Calculated properties

## C13H12O3 (No. 4)
r2SCAN+rVV10 results
electron occupation of the 2p subshell per carbon atom: 2.8
band center ε_2p − E_VBM of occupied C states: -4.83 eV
electron occupation of the 1s subshell per hydrogen atom: 0.7
band center ε_1s − E_VBM of occupied H states: -5.69 eV
electron occupation of the 2p subshell per oxygen atom: 4.6
band center ε_2p − E_VBM of occupied O states: -4.08 eV

## F3O3V2 (No. 1)
r2SCAN+U results
electron occupation of the 3d subshell per vanadium atom: 2.8
band center ε_3d − E_VBM of occupied V states: -4.19 eV
electron occupation of the 2p subshell per oxygen atom: 4.6
band center ε_2p − E_VBM of occupied O states: -3.57 eV
electron occupation of the 2p subshell per fluorine atom: 5.6
band center ε_2p − E_VBM of occupied F states: -4.57 eV

## beta-NOTa
DFT-r2SCAN results
electron occupation of the 5d subshell per tantalum atom: 2.4
band center ε_5d − E_VBM of occupied Ta states: -4.06 eV
electron occupation of the 2p subshell per oxygen atom: 4.9
band center ε_2p − E_VBM of occupied O states: -3.49 eV
electron occupation of the 2p subshell per nitrogen atom: 4.1
band center ε_2p − E_VBM of occupied N states: -2.69 eV

## Cl7Hg3Rb (No. 12)
r2SCAN+rVV10 results
electron occupation of the 4p subshell per rubidium atom: 6.0
band center ε_4p − E_VBM of occupied Rb states: -8.82 eV
electron occupation of the 5d subshell per mercury atom: 9.9
band center ε_5d − E_VBM of occupied Hg states: -5.43 eV
electron occupation of the 3p subshell per chlorine atom: 5.6
band center ε_3p − E_VBM of occupied Cl states: -1.69 eV

## Cs3CuMn2Cl9 (C2/m)
r2SCAN+U+rVV10 results
electron occupation of the 3p subshell per chlorine atom: 5.7
band center ε_3p − E_VBM of occupied Cl states: -2.12 eV

## FeZn3Zr2 (No. 166)
DFT-r2SCAN results
electron occupation of the 4d subshell per zirconium atom: 3.4
Zr 4d-band center vs. E_F (occupied states): -1.64 eV
electron occupation of the 3d subshell per iron atom: 6.7
Fe 3d-band center vs. E_F (occupied states): -2.62 eV
electron occupation of the 3d subshell per zinc atom: 9.9
Zn 3d-band center vs. E_F (occupied states): -7.24 eV

## Ba2InMnTe5 (No. 36)
r2SCAN+rVV10 results
electron occupation of the 5p subshell per barium atom: 6.0
Ba 5p-band center vs. E_F (occupied states): -13.05 eV
electron occupation of the 3d subshell per manganese atom: 5.4
Mn 3d-band center vs. E_F (occupied states): -3.27 eV
electron occupation of the 5s subshell per indium atom: 1.1
In 5s-band center vs. E_F (occupied states): -6.00 eV

## As2BaInRb2 (No. 26)
r2SCAN+rVV10 results
electron occupation of the 4p subshell per rubidium atom: 6.0
Rb 4p-band center vs. E_F (occupied states): -13.03 eV
electron occupation of the 5p subshell per barium atom: 6.0
Ba 5p-band center vs. E_F (occupied states): -13.79 eV
electron occupation of the 5s subshell per indium atom: 1.3
In 5s-band center vs. E_F (occupied states): -5.62 eV

## Gd2LiMoO6 (No. 12)
r2SCAN+U results
electron occupation of the 5d subshell per gadolinium atom: 1.2
band center ε_5d − E_VBM of occupied Gd states: -4.11 eV
electron occupation of the 4f subshell per gadolinium atom: 7.1
band center ε_4f − E_VBM of occupied Gd states: -4.00 eV
electron occupation of the 4d subshell per molybdenum atom: 3.5
band center ε_4d − E_VBM of occupied Mo states: -4.95 eV

## FeGdSb3 (No. 57)
DFT-r2SCAN results
electron occupation of the 5d subshell per gadolinium atom: 2.2
Gd 5d-band center vs. E_F (occupied states): -2.84 eV
electron occupation of the 4f subshell per gadolinium atom: 7.1
Gd 4f-band center vs. E_F (occupied states): -5.70 eV
electron occupation of the 3d subshell per iron atom: 6.8
Fe 3d-band center vs. E_F (occupied states): -2.66 eV

## TiNiPtIn (F-43m)
DFT-r2SCAN results
electron occupation of the 3d subshell per titanium atom: 2.8
Ti 3d-band center vs. E_F (occupied states): -2.46 eV
electron occupation of the 3d subshell per nickel atom: 8.9
Ni 3d-band center vs. E_F (occupied states): -1.76 eV
electron occupation of the 5d subshell per platinum atom: 8.9
Pt 5d-band center vs. E_F (occupied states): -4.15 eV

## CoFeZr2 (No. 123)
DFT-r2SCAN results
electron occupation of the 4d subshell per zirconium atom: 3.2
Zr 4d-band center vs. E_F (occupied states): -2.23 eV
electron occupation of the 3d subshell per iron atom: 6.9
Fe 3d-band center vs. E_F (occupied states): -1.57 eV
electron occupation of the 3d subshell per cobalt atom: 7.8
Co 3d-band center vs. E_F (occupied states): -2.26 eV

## Na3U4O12 (R-3)
r2SCAN+U results
electron occupation of the 6d subshell per uranium atom: 1.6
band center ε_6d − E_VBM of occupied U states: -3.90 eV
electron occupation of the 5f subshell per uranium atom: 2.5
band center ε_5f − E_VBM of occupied U states: -1.85 eV
electron occupation of the 2p subshell per oxygen atom: 4.6
band center ε_2p − E_VBM of occupied O states: -2.85 eV

## ZrCoRuSn (F-43m)
DFT-r2SCAN results
electron occupation of the 4d subshell per zirconium atom: 3.1
Zr 4d-band center vs. E_F (occupied states): -2.72 eV
electron occupation of the 3d subshell per cobalt atom: 7.9
Co 3d-band center vs. E_F (occupied states): -2.20 eV
electron occupation of the 4d subshell per ruthenium atom: 7.6
Ru 4d-band center vs. E_F (occupied states): -2.33 eV

## CsHoTe3Zn (No. 63)
r2SCAN+rVV10 results
electron occupation of the 5p subshell per cesium atom: 6.0
band center ε_5p − E_VBM of occupied Cs states: -8.60 eV
electron occupation of the 5d subshell per holmium atom: 1.9
electron occupation of the 3d subshell per zinc atom: 10
band center ε_3d − E_VBM of occupied Zn states: -6.99 eV
electron occupation of the 5s subshell per tellurium atom: 1.8

## C12H4Cl8CrN2 (No. 15)
r2SCAN+rVV10 results
electron occupation of the 3d subshell per chromium atom: 4.4
band center ε_3d − E_VBM of occupied Cr states: -3.49 eV
electron occupation of the 2p subshell per carbon atom: 2.5
band center ε_2p − E_VBM of occupied C states: -5.28 eV
electron occupation of the 2p subshell per nitrogen atom: 3.6
band center ε_2p − E_VBM of occupied N states: -4.03 eV

## AsSbU (No. 129)
DFT-r2SCAN results
electron occupation of the 4s subshell per arsenic atom: 1.5
As 4s-band center vs. E_F (occupied states): -10.32 eV
electron occupation of the 4p subshell per arsenic atom: 3.5
As 4p-band center vs. E_F (occupied states): -2.35 eV

## BaPdScTe3 (No. 11)
r2SCAN+rVV10 results
electron occupation of the 5p subshell per barium atom: 6.0
Ba 5p-band center vs. E_F (occupied states): -13.53 eV
electron occupation of the 4d subshell per palladium atom: 9.4
Pd 4d-band center vs. E_F (occupied states): -2.60 eV
electron occupation of the 3d subshell per scandium atom: 1.7
Sc 3d-band center vs. E_F (occupied states): -2.31 eV

## B4Co4Gd (No. 137)
DFT-r2SCAN results
electron occupation of the 5d subshell per gadolinium atom: 2.3
Gd 5d-band center vs. E_F (occupied states): -3.87 eV
electron occupation of the 4f subshell per gadolinium atom: 7.1
Gd 4f-band center vs. E_F (occupied states): -4.26 eV
electron occupation of the 3d subshell per cobalt atom: 7.8
Co 3d-band center vs. E_F (occupied states): -2.46 eV

## Cl6KTl2U (No. 12)
r2SCAN+U results
electron occupation of the 5f subshell per uranium atom: 3.2
band center ε_5f − E_VBM of occupied U states: -0.09 eV
electron occupation of the 3p subshell per chlorine atom: 5.5
band center ε_3p − E_VBM of occupied Cl states: -4.10 eV

## YGa2Al (Cmcm)
DFT-r2SCAN results
electron occupation of the 3p subshell per aluminum atom: 2.0
Al 3p-band center vs. E_F (occupied states): -4.03 eV

## Fe2Pd9Te (P4/mmm)
DFT-r2SCAN results
electron occupation of the 3d subshell per iron atom: 6.3
Fe 3d-band center vs. E_F (occupied states): -4.17 eV
electron occupation of the 4d subshell per palladium atom: 9.3
Pd 4d-band center vs. E_F (occupied states): -2.87 eV
electron occupation of the 5s subshell per tellurium atom: 1.8
Te 5s-band center vs. E_F (occupied states): -12.36 eV

## cubic BaFeO3 (Pm-3m)
r2SCAN+U results
electron occupation of the 5p subshell per barium atom: 5.9
Ba 5p-band center vs. E_F (occupied states): -9.90 eV
electron occupation of the 3d subshell per iron atom: 5.7
Fe 3d-band center vs. E_F (occupied states): -5.88 eV
electron occupation of the 2p subshell per oxygen atom: 5.1
O 2p-band center vs. E_F (occupied states): -2.13 eV

## RuSSn (No. 14)
DFT-r2SCAN results
electron occupation of the 3p subshell per sulfur atom: 4.2
S 3p-band center vs. E_F (occupied states): -4.83 eV